Simulation summary

Formula  Space group  System  Theory  Remark  Result
melt-quenched amorphous InGaZnO4 (quench rate 3 K/ps)  -  O atom (neighbours Ga at 1.89 Å (which has 5 O), In at 2.17 Å (6 O), In at 2.24 Å (6 O), In at 2.36 Å (6 O)), no defects, quench #4, broadening = 1 eV, energy calibrated to expt. ZnO peak  LAK with a full core hole on r²SCAN geometries  not checked against measurements; a learned potential made the glass  X-ray absorption cross-section σ at O K-edge peak 1 of 3 0.97 Mb; X-ray absorption cross-section σ at the 2nd of 3 O K-edge peaks 0.92 Mb; σ_peak (O K-edge XAS, peak 3 of 3) 0.93 Mb
hydroxylated (-111) surface of monoclinic HfO2 with 2.3 terminal and 2.3 bridging OH groups per nm²  -  N atom (bonded to 2 C and Zr, and to Hf of the surface) of intact adsorbed ZrCp(NMe2)3, surface coverage 0.76 nm⁻²  HSE06 ΔSCF on r²SCAN+rVV10 geometries  not checked against measurements  N 1s CLS w.r.t. N coordinated to 2 C and 1 Zr in the free CpZr(NMe2)3 molecule 0.26 eV
hydrolysis of the Si–Cl bond in SiH(SiH3)2–Cl (a cluster model of halogen-etched silicon) in aqueous solution  -  associative route in pure H₂O, 3 explicit waters in addition to the reactants  PBE0-D3(BJ)/SMD//B3LYP-D4  this method missed its lab check; the change with temperature is unreliable; rough, as its top isn't a saddle  log10 of the reaction rate per bond in 1/s from the Eyring equation for pure water at 80 °C 7.3; log10 of the reaction rate per bond in 1/s from the Eyring equation for pure water at 160 °C 7.1
dangling bond of Si3≡Si• type near the Si(001)/Si2N2O interface  -  1.0 Å into the Si from interface 2, total charge 0, reaction: Si-H + HF → Si-F + H2  r²SCAN+rVV10 + transition-state theory with a kT/h prefactor  one path at one site in one model; the bonds that change differ from those named; not checked against measurements  base-10 logarithm of the zero-point-corrected forward rate in s⁻¹ at 125 °C -5.4; base-10 logarithm of the zero-point-corrected forward rate in s⁻¹ at 400 °C 2.3; decadic logarithm of the ZPVE-corrected rate constant of the reverse reaction in s⁻¹ at 125 °C -13.2; decadic logarithm of the ZPVE-corrected rate constant of the reverse reaction in s⁻¹ at 400 °C -2.3
ion-pair production in the gas phase (e + HCNH → CH⁺ + NH⁻ + e)  -  parent molecule: iminomethyl radical  ωB97M-V//ωB97X-D3(BJ)  not checked against measurements  minimum energy thermochemically required for the reaction at 0 K 17.34 eV
the reaction Ru(CH3NC(CH3)NCH2)(Me-amd)(CO)2* → Ru(Me-amd)(CO)2* + CH3NC(CH3)NCH2* on Ru(0001)  -  Me-amd: N,N'-dimethylacetamidinate  r²SCAN+rVV10//rev-vdW-DF2  the same calculation in rev-vdW-DF2 missed its lab check; the barrier may be far too high, as the path may not begin at the reactant's lowest pose; no saddle, as the path falls straight to the products  proposed-path barrier height above the adsorbed initial state 0.33 eV
reaction NbCp(CO)4* → Nb(cyclo[CCHCHCHCH])(CO)4* + H* on Si-terminated NbSi2(10-12)  -  -  RPBE//rev-vdW-DF2  the surface itself rearranges; the barrier may be far too high, as the path may not begin at the reactant's lowest pose; only an estimate, as no saddle converged; the reactant is unbound in this method, so this means little  reaction barrier measured from the adsorbed reactant 1.20 eV
CH3C(CH2)OH on the (110) surface of molybdenum  -  -  rev-vdW-DF2  this method missed its lab check  E_ads (negative if bound) -1.89 eV; formation energy w.r.t. CH4(g) + H2O(g) + H2(g) 1.46 eV
SiO2 on Si0.75Ge0.25(110) strained to Si  -  Si dangling bond (backed by three Si, a centre of the Pb family) near the interface, 1.0 Å into the Si0.75Ge0.25 from interface 1  HSE  one site in one model; this method failed its lab check on Si and SiC  energy of the 0/-1 transition level relative to the valence-band edge of Si0.75Ge0.25 0.64 eV; depth of the (0/-1) level below the Si0.75Ge0.25 conduction band minimum 0.25 eV; (0/-1) charge transition level above the VBM of amorphous SiO2 4.46 eV; E_c − E(0/-1), amorphous SiO2 3.02 eV
anatase titania  I41/amd  Ru interstitial defect  r²SCAN  the spin is unsure; a lower state may be missing; the guest may have taken a host atom's site  number of unpaired electrons per defect of charge +5 3; number of unpaired electrons per defect of charge +4 2; μ_Ru in the PAW sphere at defect charge state q = +5 2.02 μB; μ_Ru in the PAW sphere at defect charge state q = +4 1.46 μB
R-type WSe2 homobilayer switching from AbA BcB to AbA CaC stacking by interlayer sliding  -  biaxial strain of -2%, stacking sequence read from the bottom up, capital letters denote anions  r²SCAN+rVV10  not checked against measurements  critical shear stress for interlayer sliding 393 MPa; 2D elastic stiffness constant C11 of the monolayer 153.5 N/m; 2D elastic stiffness constant C12 of the monolayer 28.9 N/m
gaseous methyl isocyanide (CNMe)  -  N atom (bonded to 2 C), single molecule in vacuum  r²SCAN ΔSCF on r²SCAN+rVV10 geometries  -  binding energy E_b of the nitrogen 1s level with respect to the vacuum level on a scale anchored to one measured peak 406.64 eV; N 1s binding energy shift relative to N bonded to 3 H in gas-phase NH3 1.12 eV; initial-state contribution to the nitrogen 1s chemical shift from nitrogen with 3 bonded hydrogen neighbours in NH3 vapour 1.69 eV; screening contribution to the N 1s binding energy shift with respect to N bound to 3 H atoms in gaseous NH3 -0.57 eV
In-Ga-Zn oxide (amorphous, 1:4:1 metal atomic ratio)  -  In atom (neighbours O at 2.13, 2.17, 2.20, 2.23, 2.29 and 2.44 Å; nearest metal Ga at 3.29 Å; 5.29 Å from the defect) at an O vacancy (charge +1; the missing O was bonded to 3 Ga; nearest metals Ga at 1.7 Å, Ga at 2.1 Å, Ga at 2.4 Å, Ga at 3.4 Å and In at 3.6 Å)  r²SCAN  not checked against measurements; a learned potential made the glass; this method's Ga and In couplings were 30 to 70% too small in two measured radicals; the isotropic part lacks core polarization; this form is never the stable one in HSE06  isotropic hyperfine interaction with the indium-115 nucleus 68.6 MHz; principal hyperfine parameter A_ii of ¹¹⁵In (smallest in magnitude) 66.4 MHz; intermediate-magnitude principal value of the ¹¹⁵In hyperfine tensor 66.5 MHz; principal value of A(¹¹⁵In) with the largest magnitude 72.8 MHz
ZrO2 (zirconium dioxide)  Pca21  Rh substituting for Zr  DD-RSH-CAM  -  closest rhodium–oxygen distance, charge state 0 1.93 Å; distance of the Rh atom from the lattice site, charge 0 0.29 Å; closest rhodium–oxygen distance, charge state -1 1.99 Å; distance of the Rh atom from the lattice site, charge -1 0.35 Å; closest rhodium–oxygen distance, charge state -2 2.08 Å; distance of the Rh atom from the lattice site, charge -2 0.32 Å
gas-phase reaction Ga(nacnac)3 → Ga(nacnac)2 + nacnac  -  nacnac: N,N'-dimethyl-2,4-pentanediiminato  PBE0-D3(BJ)  not checked against measurements  reaction enthalpy for bond cleavage at 298 K 268.5 kJ/mol; reaction entropy at a temperature of 298 K and a pressure of 1 bar 278 J/(mol K)
Al3Nb  I4/mmm  off-center F on Al's site, the 2b Al site, D022 structure  r²SCAN  -  defect relaxation volume (256-site supercell) 3.7 Å3; d_min(defect–Al) 1.88 Å; Δr(F), displacement of the defect atom from the site centre 1.11 Å; Bader charge of the F defect atom -0.94 e
α-quartz silicon dioxide  -  Tc substituting for Si, charge +2, spin 1/2, about C2 symmetry, nucleus: O with 1 Si at 1.74 Å and 1 Tc at 1.74 Å, 1.74 Å from the atom with the most spin, mean of 2 alike  HSE  -  isotropic part of the ¹⁷O hyperfine tensor -8.50 MHz; axial component of the ¹⁷O hyperfine tensor, (A∥ − A_iso)/2 -20.2 MHz; ¹⁷O quadrupole coupling constant -4.69 MHz; quadrupolar asymmetry parameter η_Q 0.60; Voronoi spin population of the atom 0.098 electrons; s-orbital spin population in the atom's PAW sphere 0.002 electrons
one S atom filling a single Cu vacancy 1.0 Å beneath the Al-terminated (001) facet of CuAl2 (θ)  -  off-site relaxation of S  r²SCAN+rVV10 on rescaled rev-vdW-DF2 geometries  the same calculation in rev-vdW-DF2 missed its lab check on pure metals  substitution energy of S for Cu (S referenced to gas-phase H2S minus H2, Cu to solid Cu) -1.01 eV
isolated slab of 3 cation layers cleaved from bulk rutile SnO2 (P42/mnm) along the (110) plane  -  no adsorbates  LDA on r²SCAN+rVV10 geometries  not checked against measurements  surface energy γ (mean of both faces) 1.4 J/m2; energy above the bulk P42/mnm rutile phase 630.1 meV per cation; absolute value of the vacuum-level discontinuity across the film 0.00 eV
clean tungsten (110) surface  -  acetic acid adsorbed, surface cell area 1.13 nm²  r²SCAN+rVV10  the adsorbed molecule has a nearly broken bond  molecular adsorption energy (negative if bound) -2.12 eV
self-trapped holes (peroxide, charge state +2) in amorphous Ga-Zn-O (Ga:Zn = 5:1)  -  on atoms within a few Å of an O site at the top of the valence band, originally bonded to Zn at 1.89 Å, Ga at 1.90 Å, Zn at 1.95 Å  HISS  a learned potential made the glass; not checked against measurements, and a related check on crystals missed; a single hole may be bound too weakly; one site in one model  correlation energy U -1.01 eV
the reaction cyclo[CH(SiH2)CHCHCHCH]* → cyclo[CH(SiH)CHCHCHCH]* + H* on Si-terminated TaSi2(10-12)  -  -  rev-vdW-DF2  not checked against measurements  ΔE_r (each adsorbed species calculated separately) 0.06 eV
amorphous-phase Ga2O3  -  Ga atom (bonded to 5 O; 3.31 Å from the defect) at interstitial H (charge +1; as a hydroxyl; nearest metals Ga at 2.4 Å, Ga at 2.5 Å, Ga at 3.0 Å, Ga at 3.3 Å and Ga at 3.4 Å)  r²SCAN  not checked against measurements; a learned potential made the glass; without the cell's charged background, about 0.2 eV higher per unit of positive charge; with the core hole its sign may differ  initial-state Ga 1s core-level binding energy shift relative to the Ga average in the defect-free film -0.14 eV; initial-state ΔBE(Ga 1s) vs. the same atom without the defect 0.06 eV
isolated neutral Si–Sn diatomic system  -  lowest state found, referenced to the free atoms  scalar-relativistic CCSD(T)  not checked against measurements  interaction energy at a separation of 0.25 Å 7541.9 eV; interaction energy at a separation of 0.3 Å 5024.4 eV; interaction energy at a separation of 0.35 Å 3494.4 eV; interaction energy at a separation of 0.4 Å 2460.4 eV; interaction energy at a separation of 0.5 Å 1310.7 eV; interaction energy at a separation of 0.6 Å 768.2 eV
NHNH/TiN(100) with mixed N/Ti termination  -  -  detailed balance with unit sticking on RPBE//rev-vdW-DF2  the same calculation in rev-vdW-DF2 missed its lab check on binding energies  log10 k_des(200 °C) in s⁻¹ 3.8; log10 k_des(300 °C) in s⁻¹ 6.0; log10 k_des(400 °C) in s⁻¹ 7.6
bare Cu(100) substrate  -  ordered monolayer of the thiol C12H23F3S (R-SH → RS* + ½ H2, R = 12,12,12-trifluorododecyl)  BEEF-vdW on rev-vdW-DF2 geometries  this kind of calculation missed its lab check; without the metal adatoms that real thiolates bind  grafting density giving the lowest per-molecule energy (of 3.16, 3.94 and 4.51) 4.51 molecules/nm²
amorphous In-Ga-Zn oxide (In:Ga:Zn = 1:3:2)  -  O atom (bonded to 3 Ga at 1.86 to 1.93 Å), defect-free, quenched sample 5  r²SCAN with semicore states  such values missed their lab check; a learned potential made the glass  ¹⁷O NMR quadrupolar coupling parameter C_Q 5.75 MHz
gas-phase reaction ReBr → Re + Br  -  -  a collision-limit estimate on r²SCAN-D4//PBE0-D3(BJ)  not checked against measurements; a ground state's spin is unsure; the program warned about an electronic state  log10 of an upper bound on the high-pressure rate constant in s⁻¹ at 200 °C -15.2; log10 of an upper bound on the high-pressure rate constant in s⁻¹ at 300 °C -10.1; log10 of an upper bound on the high-pressure rate constant in s⁻¹ at 400 °C -6.5
gaseous HfF4(NH3)  -  name: amminetetrafluorohafnium  r²SCAN-D4//ωB97X-D3(BJ)  not checked against measurements; the ion is at best metastable  vertical detachment energy of the anion (weakly bound fragments) 2.47 eV
gaseous SeH(OiPr)  -  name: hydrido(isopropoxo)selenium  CCSD(T)//ωB97X-D3(BJ)  not checked against measurements; the ion is at best metastable  adiabatic ionization energy 8.47 eV
Mo_Al in Al3Ti(110) (Al termination, depth 5.4 Å)  -  -  rev-vdW-DF2  -  height h of Mo above the top atoms of the bare surface -5.33 Å; off-centre displacement of the molybdenum atom 0.03 Å; distance from the molybdenum atom to its nearest aluminum neighbor 2.72 Å; distance from the molybdenum atom to its nearest titanium neighbor 2.81 Å; partial charge on Mo from Bader analysis -1.45 e; maximum host-atom displacement 0.06 Å
the aqueous half-reaction [SnCl3(H2O)3]⁺ + 2 e⁻ ⇌ [SnCl3]⁻ + 3 H2O  -  -  ωB97M-V/SMD//B3LYP-D4 with 12 explicit outer waters plus a DLPNO-CCSD(T) correction found without them  the method's mean absolute error on like measurements is 0.09 V  standard potential E° vs. SHE 0.03 V